With Boltzmann equation in r2SCAN, we obtain for Be3Se2S (Cmc21) (temperature: 300) a mean lattice thermal conductivity in r2SCAN at 300 K of 44.3 W/(m K), a lattice thermal conductivity in its worst direction at 300 K by the Boltzmann equation in r2SCAN of 42.31 W/(m K), a ratio of the best direction's lattice thermal conductivity to the worst's at 300 K by the Boltzmann equation in r2SCAN of 1.10, a mean width of the phonons, as a share of their frequency, at 300 K by the Boltzmann equation in r2SCAN of 0.30 % and a share of the lattice thermal conductivity that is tunnelling between modes at 300 K by the Boltzmann equation in r2SCAN of 0.20 %.
With Boltzmann equation in r2SCAN, we obtain for GaRu₄TaTiGe (P4/mmm, tetragonal) (temperature: 300) (remark: without scattering by electrons) a mean lattice thermal conductivity in r2SCAN at 300 K of 17.5 W/(m K), a lattice thermal conductivity in its worst direction at 300 K by the Boltzmann equation in r2SCAN of 16.14 W/(m K) and a ratio of the best direction's lattice thermal conductivity to the worst's at 300 K by the Boltzmann equation in r2SCAN of 1.12.
With Boltzmann equation in r2SCAN, we obtain for Cr4Ga (R-3m) (temperature: 300) (remark: without scattering by spins) a mean lattice thermal conductivity in r2SCAN at 300 K of 24.0 W/(m K), a lattice thermal conductivity in its worst direction at 300 K by the Boltzmann equation in r2SCAN of 23.36 W/(m K) and a ratio of the best direction's lattice thermal conductivity to the worst's at 300 K by the Boltzmann equation in r2SCAN of 1.04.
Calculations on CuBe2AlS4 (I-4) (temperature: 300) with Boltzmann equation in r2SCAN yield a mean lattice thermal conductivity in r2SCAN at 300 K of 15.5 W/(m K), a lattice thermal conductivity in its worst direction at 300 K by the Boltzmann equation in r2SCAN of 15.43 W/(m K), a ratio of the best direction's lattice thermal conductivity to the worst's at 300 K by the Boltzmann equation in r2SCAN of 1.01, a mean width of the phonons, as a share of their frequency, at 300 K by the Boltzmann equation in r2SCAN of 0.93 % and a share of the lattice thermal conductivity that is tunnelling between modes at 300 K by the Boltzmann equation in r2SCAN of 0.76 %.
Calculations on SbBO₄ (I4₁/amd, tetragonal) (temperature: 300) with Boltzmann equation in r2SCAN yield a mean lattice thermal conductivity in r2SCAN at 300 K of 24.2 W/(m K), a lattice thermal conductivity in its worst direction at 300 K by the Boltzmann equation in r2SCAN of 22.18 W/(m K), a ratio of the best direction's lattice thermal conductivity to the worst's at 300 K by the Boltzmann equation in r2SCAN of 1.28, a mean width of the phonons, as a share of their frequency, at 300 K by the Boltzmann equation in r2SCAN of 0.98 % and a share of the lattice thermal conductivity that is tunnelling between modes at 300 K by the Boltzmann equation in r2SCAN of 1.90 %.
Calculations on half-Heusler GaPtTa (temperature: 300) with Boltzmann equation in r2SCAN yield a mean lattice thermal conductivity in r2SCAN at 300 K of 30.4 W/(m K), a lattice thermal conductivity in its worst direction at 300 K by the Boltzmann equation in r2SCAN of 30.41 W/(m K), a ratio of the best direction's lattice thermal conductivity to the worst's at 300 K by the Boltzmann equation in r2SCAN of 1.00, a mean width of the phonons, as a share of their frequency, at 300 K by the Boltzmann equation in r2SCAN of 0.30 % and a share of the lattice thermal conductivity that is tunnelling between modes at 300 K by the Boltzmann equation in r2SCAN of 1.00 %.
With Boltzmann equation in r2SCAN, we obtain for MoCr₃O₆ (R3, rhombohedral) (temperature: 300) (remark: without scattering by spins) a mean lattice thermal conductivity in r2SCAN at 300 K of 26.2 W/(m K), a lattice thermal conductivity in its worst direction at 300 K by the Boltzmann equation in r2SCAN of 24.04 W/(m K) and a ratio of the best direction's lattice thermal conductivity to the worst's at 300 K by the Boltzmann equation in r2SCAN of 1.27.
With Boltzmann equation in r2SCAN, we obtain for SrZnO₂ (strontium zincate) (Pnma, orthorhombic) (temperature: 300) a mean lattice thermal conductivity in r2SCAN at 300 K of 5.17 W/(m K), a lattice thermal conductivity in its worst direction at 300 K by the Boltzmann equation in r2SCAN of 3.91 W/(m K), a ratio of the best direction's lattice thermal conductivity to the worst's at 300 K by the Boltzmann equation in r2SCAN of 1.63, a mean width of the phonons, as a share of their frequency, in r2SCAN at 300 K of 2.7 % and a share of the lattice thermal conductivity that is tunnelling between modes at 300 K by the Boltzmann equation in r2SCAN of 6.33 %.
With Boltzmann equation in r2SCAN, we obtain for SiS₂ (silicon(IV) sulfide) (Pna2₁, orthorhombic) (temperature: 300) a mean lattice thermal conductivity in r2SCAN at 300 K of 7.1 W/(m K), a lattice thermal conductivity in its worst direction at 300 K by the Boltzmann equation in r2SCAN of 5.83 W/(m K), a ratio of the best direction's lattice thermal conductivity to the worst's at 300 K by the Boltzmann equation in r2SCAN of 1.43, a mean width of the phonons, as a share of their frequency, at 300 K by the Boltzmann equation in r2SCAN of 0.87 % and a share of the lattice thermal conductivity that is tunnelling between modes at 300 K by the Boltzmann equation in r2SCAN of 1.81 %.
With Boltzmann equation in r2SCAN, we obtain for Fe2RuTe6 (P-31m) (temperature: 300) a mean lattice thermal conductivity in r2SCAN at 300 K of 10.6 W/(m K), a lattice thermal conductivity in its worst direction at 300 K by the Boltzmann equation in r2SCAN of 10.04 W/(m K), a ratio of the best direction's lattice thermal conductivity to the worst's at 300 K by the Boltzmann equation in r2SCAN of 1.18, a mean width of the phonons, as a share of their frequency, at 300 K by the Boltzmann equation in r2SCAN of 0.39 % and a share of the lattice thermal conductivity that is tunnelling between modes at 300 K by the Boltzmann equation in r2SCAN of 1.18 %.
With Boltzmann equation in r2SCAN, we obtain for chalcopyrite beryllium silicon nitride (I4̄2d, tetragonal) (temperature: 300) a mean lattice thermal conductivity in r2SCAN at 300 K of 179.0 W/(m K), a lattice thermal conductivity in its worst direction at 300 K by the Boltzmann equation in r2SCAN of 166.30 W/(m K), a ratio of the best direction's lattice thermal conductivity to the worst's at 300 K by the Boltzmann equation in r2SCAN of 1.23, a mean width of the phonons, as a share of their frequency, at 300 K by the Boltzmann equation in r2SCAN of 0.15 % and a share of the lattice thermal conductivity that is tunnelling between modes at 300 K by the Boltzmann equation in r2SCAN of 0.35 %.
Calculations on TiZr₂HfO₈ (P1̄, triclinic) (temperature: 300) with Boltzmann equation in r2SCAN yield a mean lattice thermal conductivity in r2SCAN at 300 K of 6.21 W/(m K), a lattice thermal conductivity in its worst direction at 300 K by the Boltzmann equation in r2SCAN of 5.37 W/(m K), a ratio of the best direction's lattice thermal conductivity to the worst's at 300 K by the Boltzmann equation in r2SCAN of 1.26, a mean width of the phonons, as a share of their frequency, in r2SCAN at 300 K of 2.1 % and a share of the lattice thermal conductivity that is tunnelling between modes at 300 K by the Boltzmann equation in r2SCAN of 11.33 %.
With Boltzmann equation in r2SCAN, we obtain for Al₂H₃F₃ (P1, triclinic) (temperature: 300) a mean lattice thermal conductivity in r2SCAN at 300 K of 18.6 W/(m K), a lattice thermal conductivity in its worst direction at 300 K by the Boltzmann equation in r2SCAN of 15.67 W/(m K), a ratio of the best direction's lattice thermal conductivity to the worst's at 300 K by the Boltzmann equation in r2SCAN of 1.45, a mean width of the phonons, as a share of their frequency, at 300 K by the Boltzmann equation in r2SCAN of 1.01 % and a share of the lattice thermal conductivity that is tunnelling between modes at 300 K by the Boltzmann equation in r2SCAN of 1.21 %.
With Boltzmann equation in r2SCAN, we obtain for CaMgTe₂O₆ (P2₁/c, monoclinic) (temperature: 300) a mean lattice thermal conductivity in r2SCAN at 300 K of 3.98 W/(m K), a lattice thermal conductivity in its worst direction at 300 K by the Boltzmann equation in r2SCAN of 3.65 W/(m K), a ratio of the best direction's lattice thermal conductivity to the worst's at 300 K by the Boltzmann equation in r2SCAN of 1.26, a mean width of the phonons, as a share of their frequency, at 300 K by the Boltzmann equation in r2SCAN of 2.30 % and a share of the lattice thermal conductivity that is tunnelling between modes at 300 K by the Boltzmann equation in r2SCAN of 9.00 %.
With Boltzmann equation in r2SCAN, we obtain for MgYSi₂O₅N (C2, monoclinic) (temperature: 300) a mean lattice thermal conductivity in r2SCAN at 300 K of 8.9 W/(m K), a lattice thermal conductivity in its worst direction at 300 K by the Boltzmann equation in r2SCAN of 7.70 W/(m K), a ratio of the best direction's lattice thermal conductivity to the worst's at 300 K by the Boltzmann equation in r2SCAN of 1.35, a mean width of the phonons, as a share of their frequency, at 300 K by the Boltzmann equation in r2SCAN of 1.04 % and a share of the lattice thermal conductivity that is tunnelling between modes at 300 K by the Boltzmann equation in r2SCAN of 5.38 %.
With Boltzmann equation in r2SCAN, we obtain for Be2PN3 (Cmc21) (temperature: 300) a mean lattice thermal conductivity in r2SCAN at 300 K of 115.0 W/(m K), a lattice thermal conductivity in its worst direction at 300 K by the Boltzmann equation in r2SCAN of 96.56 W/(m K), a ratio of the best direction's lattice thermal conductivity to the worst's at 300 K by the Boltzmann equation in r2SCAN of 1.42, a mean width of the phonons, as a share of their frequency, at 300 K by the Boltzmann equation in r2SCAN of 0.20 % and a share of the lattice thermal conductivity that is tunnelling between modes at 300 K by the Boltzmann equation in r2SCAN of 0.17 %.
With Boltzmann equation in r2SCAN, we obtain for RbB₂AsO₆ (Pna2₁, orthorhombic) (temperature: 300) a mean lattice thermal conductivity in r2SCAN at 300 K of 1.1 W/(m K), a lattice thermal conductivity in its worst direction at 300 K by the Boltzmann equation in r2SCAN of 0.32 W/(m K), a ratio of the best direction's lattice thermal conductivity to the worst's at 300 K by the Boltzmann equation in r2SCAN of 5.96, a mean width of the phonons, as a share of their frequency, at 300 K by the Boltzmann equation in r2SCAN of 4.93 % and a share of the lattice thermal conductivity that is tunnelling between modes at 300 K by the Boltzmann equation in r2SCAN of 28.51 %.
Calculations on B₄As₃P (P4̄m2, tetragonal) (temperature: 300) with Boltzmann equation in r2SCAN yield a mean lattice thermal conductivity in r2SCAN at 300 K of 403.9 W/(m K), a lattice thermal conductivity in its worst direction at 300 K by the Boltzmann equation in r2SCAN of 262.52 W/(m K), a ratio of the best direction's lattice thermal conductivity to the worst's at 300 K by the Boltzmann equation in r2SCAN of 1.81, a mean width of the phonons, as a share of their frequency, at 300 K by the Boltzmann equation in r2SCAN of 0.07 % and a share of the lattice thermal conductivity that is tunnelling between modes at 300 K by the Boltzmann equation in r2SCAN of 0.03 %.
Calculations on Be₂B₂O₅ (Pna2₁, orthorhombic) (temperature: 300) with Boltzmann equation in r2SCAN yield a mean lattice thermal conductivity in r2SCAN at 300 K of 81.0 W/(m K), a lattice thermal conductivity in its worst direction at 300 K by the Boltzmann equation in r2SCAN of 62.41 W/(m K), a ratio of the best direction's lattice thermal conductivity to the worst's at 300 K by the Boltzmann equation in r2SCAN of 1.59, a mean width of the phonons, as a share of their frequency, at 300 K by the Boltzmann equation in r2SCAN of 0.26 % and a share of the lattice thermal conductivity that is tunnelling between modes at 300 K by the Boltzmann equation in r2SCAN of 0.88 %.
With Boltzmann equation in r2SCAN, we obtain for LuLa₃BaSi₃O₁₃ (P6₃, hexagonal) (temperature: 300) a mean lattice thermal conductivity in r2SCAN at 300 K of 2.27 W/(m K), a lattice thermal conductivity in its worst direction at 300 K by the Boltzmann equation in r2SCAN of 2.19 W/(m K), a ratio of the best direction's lattice thermal conductivity to the worst's at 300 K by the Boltzmann equation in r2SCAN of 1.12, a mean width of the phonons, as a share of their frequency, in r2SCAN at 300 K of 2.3 % and a share of the lattice thermal conductivity that is tunnelling between modes at 300 K by the Boltzmann equation in r2SCAN of 19.42 %.
Calculations on Mg₂SrP₂ (P3̄m1, trigonal) (temperature: 300) with Boltzmann equation in r2SCAN yield a mean lattice thermal conductivity in r2SCAN at 300 K of 7.5 W/(m K), a lattice thermal conductivity in its worst direction at 300 K by the Boltzmann equation in r2SCAN of 6.36 W/(m K), a ratio of the best direction's lattice thermal conductivity to the worst's at 300 K by the Boltzmann equation in r2SCAN of 1.27, a mean width of the phonons, as a share of their frequency, at 300 K by the Boltzmann equation in r2SCAN of 1.10 % and a share of the lattice thermal conductivity that is tunnelling between modes at 300 K by the Boltzmann equation in r2SCAN of 1.03 %.
Calculations on Lu₃Tm₅O₁₂ (R3̄, rhombohedral) (temperature: 300) with Boltzmann equation in r2SCAN yield a mean lattice thermal conductivity in r2SCAN at 300 K of 13.4 W/(m K), a lattice thermal conductivity in its worst direction at 300 K by the Boltzmann equation in r2SCAN of 13.19 W/(m K), a ratio of the best direction's lattice thermal conductivity to the worst's at 300 K by the Boltzmann equation in r2SCAN of 1.05, a mean width of the phonons, as a share of their frequency, at 300 K by the Boltzmann equation in r2SCAN of 1.26 % and a share of the lattice thermal conductivity that is tunnelling between modes at 300 K by the Boltzmann equation in r2SCAN of 5.98 %.
With Boltzmann equation in r2SCAN, we obtain for Ga₂CdSiP₄ (I4̄2m, tetragonal) (temperature: 300) a mean lattice thermal conductivity in r2SCAN at 300 K of 23.7 W/(m K), a lattice thermal conductivity in its worst direction at 300 K by the Boltzmann equation in r2SCAN of 20.84 W/(m K), a ratio of the best direction's lattice thermal conductivity to the worst's at 300 K by the Boltzmann equation in r2SCAN of 1.21, a mean width of the phonons, as a share of their frequency, at 300 K by the Boltzmann equation in r2SCAN of 0.67 % and a share of the lattice thermal conductivity that is tunnelling between modes at 300 K by the Boltzmann equation in r2SCAN of 0.29 %.
With Boltzmann equation in r2SCAN, we obtain for GaGe8As (R3m) (temperature: 300) a mean lattice thermal conductivity in r2SCAN at 300 K of 42.4 W/(m K), a lattice thermal conductivity in its worst direction at 300 K by the Boltzmann equation in r2SCAN of 37.80 W/(m K), a ratio of the best direction's lattice thermal conductivity to the worst's at 300 K by the Boltzmann equation in r2SCAN of 1.18, a mean width of the phonons, as a share of their frequency, at 300 K by the Boltzmann equation in r2SCAN of 0.44 % and a share of the lattice thermal conductivity that is tunnelling between modes at 300 K by the Boltzmann equation in r2SCAN of 0.53 %.
Calculations on Mg6GeO8 (Fm-3m) (temperature: 300) with Boltzmann equation in r2SCAN yield a mean lattice thermal conductivity in r2SCAN at 300 K of 14.9 W/(m K), a lattice thermal conductivity in its worst direction at 300 K by the Boltzmann equation in r2SCAN of 14.93 W/(m K), a ratio of the best direction's lattice thermal conductivity to the worst's at 300 K by the Boltzmann equation in r2SCAN of 1.00, a mean width of the phonons, as a share of their frequency, at 300 K by the Boltzmann equation in r2SCAN of 1.11 % and a share of the lattice thermal conductivity that is tunnelling between modes at 300 K by the Boltzmann equation in r2SCAN of 4.14 %.
Calculations on AlGaN₂ (P3m1, trigonal) (temperature: 300) with Boltzmann equation in r2SCAN yield a mean lattice thermal conductivity in r2SCAN at 300 K of 186.4 W/(m K), a lattice thermal conductivity in its worst direction at 300 K by the Boltzmann equation in r2SCAN of 132.79 W/(m K), a ratio of the best direction's lattice thermal conductivity to the worst's at 300 K by the Boltzmann equation in r2SCAN of 1.61, a mean width of the phonons, as a share of their frequency, at 300 K by the Boltzmann equation in r2SCAN of 0.31 % and a share of the lattice thermal conductivity that is tunnelling between modes at 300 K by the Boltzmann equation in r2SCAN of 0.03 %.
With Boltzmann equation in r2SCAN, we obtain for GaZnGeN₃ (C222, orthorhombic) (temperature: 300) a mean lattice thermal conductivity in r2SCAN at 300 K of 75.7 W/(m K), a lattice thermal conductivity in its worst direction at 300 K by the Boltzmann equation in r2SCAN of 72.68 W/(m K), a ratio of the best direction's lattice thermal conductivity to the worst's at 300 K by the Boltzmann equation in r2SCAN of 1.09, a mean width of the phonons, as a share of their frequency, at 300 K by the Boltzmann equation in r2SCAN of 0.35 % and a share of the lattice thermal conductivity that is tunnelling between modes at 300 K by the Boltzmann equation in r2SCAN of 0.59 %.
Calculations on YVB₂O₆ (R3̄, rhombohedral) (temperature: 300) with Boltzmann equation in r2SCAN (remark: without scattering by spins) yield a mean lattice thermal conductivity in r2SCAN at 300 K of 9 W/(m K), a lattice thermal conductivity in its worst direction at 300 K by the Boltzmann equation in r2SCAN of 8.18 W/(m K) and a ratio of the best direction's lattice thermal conductivity to the worst's at 300 K by the Boltzmann equation in r2SCAN of 1.15.
With Boltzmann equation in r2SCAN, we obtain for zinc-blende GaAs (F-43m) (temperature: 300) a mean lattice thermal conductivity in r2SCAN at 300 K of 44.3 W/(m K), a lattice thermal conductivity in its worst direction at 300 K by the Boltzmann equation in r2SCAN of 44.26 W/(m K), a ratio of the best direction's lattice thermal conductivity to the worst's at 300 K by the Boltzmann equation in r2SCAN of 1.00, a mean width of the phonons, as a share of their frequency, at 300 K by the Boltzmann equation in r2SCAN of 0.47 % and a share of the lattice thermal conductivity that is tunnelling between modes at 300 K by the Boltzmann equation in r2SCAN of 0.28 %. Measurements on it find a thermal conductivity of 0.46 W/(cm K) (high resistivity).
With Boltzmann equation in r2SCAN, we obtain for AuCs₃Si₄ (Pmmn, orthorhombic) (temperature: 300) a mean lattice thermal conductivity in r2SCAN at 300 K of 0.50 W/(m K), a lattice thermal conductivity in its worst direction at 300 K by the Boltzmann equation in r2SCAN of 0.35 W/(m K), a ratio of the best direction's lattice thermal conductivity to the worst's at 300 K by the Boltzmann equation in r2SCAN of 1.96, a mean width of the phonons, as a share of their frequency, at 300 K by the Boltzmann equation in r2SCAN of 5.06 % and a share of the lattice thermal conductivity that is tunnelling between modes at 300 K by the Boltzmann equation in r2SCAN of 13.23 %.
Calculations on IrCrTeO₆ (P4₂nm, tetragonal) (temperature: 300) with Boltzmann equation in r2SCAN (remark: without scattering by spins) yield a mean lattice thermal conductivity in r2SCAN at 300 K of 19.3 W/(m K), a lattice thermal conductivity in its worst direction at 300 K by the Boltzmann equation in r2SCAN of 17.68 W/(m K) and a ratio of the best direction's lattice thermal conductivity to the worst's at 300 K by the Boltzmann equation in r2SCAN of 1.27.
With Boltzmann equation in r2SCAN, we obtain for GaMg₂SbN₄ (I4̄2m, tetragonal) (temperature: 300) a mean lattice thermal conductivity in r2SCAN at 300 K of 74.8 W/(m K), a lattice thermal conductivity in its worst direction at 300 K by the Boltzmann equation in r2SCAN of 66.96 W/(m K), a ratio of the best direction's lattice thermal conductivity to the worst's at 300 K by the Boltzmann equation in r2SCAN of 1.18, a mean width of the phonons, as a share of their frequency, at 300 K by the Boltzmann equation in r2SCAN of 0.40 % and a share of the lattice thermal conductivity that is tunnelling between modes at 300 K by the Boltzmann equation in r2SCAN of 0.25 %.